Computed values

We ran DFT (LDA) on Te(Pt)^{×} in Mo1 Pt1 Se3 Te1 (#156) (24-atom cell, from the pure elements) (remark: doubtful: it includes the strain energy of another functional's geometry) and found that its energy of formation is 0.3 eV.